According to hybrid DFT (HSE06), a (11-20)-oriented surface of hexagonal BaAgSi (P63/mmc, #194) (10.9 Å slab) has a work function of 3.12 eV.

According to hybrid DFT (HSE06), a (100)-oriented surface of tetragonal ZrNbGa (I4/mmm, #139) (9.6 Å slab) has a work function of 3.69 eV.

At the DFT (r2SCAN) level, a (010)-oriented surface of orthorhombic CoSn4 (Ccce, #68) (11.5 Å slab) (remark: doubtful: this method may have relaxed the cell to another structure than the given one) shows a work function of 4.48 eV.

According to DFT-PBEsol, a (100)-oriented surface of tetragonal SrPtAgGa2 (P4/nmm, #129) (4.4 Å slab) has a work function of 3.33 eV.